DFT results

When the band of the Si-O stretch of OH bonded to Si (mixed with the bend of OH bonded to Si; motion of the slab's own bonds; the lower in wavenumber of 2 such; one mode per cell) at the reacting site before the step O-MoOCl3* + H → O-MoOCl2* + HCl (earlier: MoOCl4 binds at O-H and loses Cl as HCl) on OH-terminated α-cristobalite SiO2(101) with 4.9 single Si-OH groups per nm² (1.6 nm² cell) is calculated with r2SCAN+rVV10 (remark: such values missed their lab check in r2SCAN+rVV10; less sure, as it couples to atoms that were held), the harmonic wavenumber is 880 1/cm.